- BrFeKLaO3 (P4/nmm): r²SCAN+U+rVV10 cell volume per atom 17.9 Å³/atom
- CdB2O4 (Ama2): DFT (r2SCAN) crystal density 5.32 g/cc, cohesive energy 5.78 eV per atom